Calculated properties

Crystal; System; Functional; Remark; Work function [eV]
MoReTe4; ultrathin sheet; PBE; -; 4.43
TaWS3Se; ultrathin sheet, uniaxial strain ε_yy = -2%, y in-plane and ⊥ shortest lattice vector; PBE; doubtful; 5.61
HfTaS2Te2; ultrathin sheet, +1% in-plane biaxial strain; PBEsol; -; 4.62
CoBiSbTe4; sheet; MS2; doubtful; 4.27
AsNbSe4; ultrathin sheet; PBE; doubtful; 5.24
CrBi2S2Te2; sheet, +4.5% biaxial strain in its plane; PBEsol; doubtful; 4.40
HfSTe; sheet; LDA; doubtful; 5.07
WReS4; ultrathin sheet; MS2; -; 4.44
SrSnSe2Te; ultrathin sheet; rev-vdW-DF2; doubtful; 5.68
Ti4S4Te3Se; ultrathin sheet; LDA; -; 5.00
HfSnS2Se2; ultrathin sheet, in-plane uniaxial ε = +2%, ⊥ shortest lattice translation, other dimensions kept constant; RPBE; doubtful; 6.00
NbMoS4; ultrathin sheet; PW91; -; 6.06
MnFeP2Te6; ultrathin sheet; optB86b-vdW; -; 4.57
NbSSe; ultrathin sheet, +1.5% in-plane biaxial strain; PBEsol; doubtful; 5.92
MoTe2; ultrathin sheet, +1.5% in-plane biaxial strain; PBEsol; -; 4.62
TaMoS4; sheet, +1.5% biaxial strain in its plane; r2SCAN; -; 6.14